First-principles data

r²SCAN run on interfacial Pd in the Ru(0001)/Ti-TiN(111) coincidence interface (Ti-terminated TiN), most stable site, one solute atom per 1.01 nm², matched at 16:13 surface cells, rotated by 13.9°, TiN strained by 0.3% and 0.3% (remark: an idealized interface, with no sites tried inside the TiN) finished: solute-to-nearest-Ru distance for the Pd solute = 2.67 Å, solute-to-nearest-Ti distance for the Pd solute = 2.75 Å, solute-to-nearest-N distance for the Pd solute = 3.31 Å, Bader charge of the palladium solute = -0.67 e, Hirshfeld-projected local moment on the Pd impurity atom = 0.00 Bohr magnetons, Voronoi volume of the Pd solute = 14.4 Å³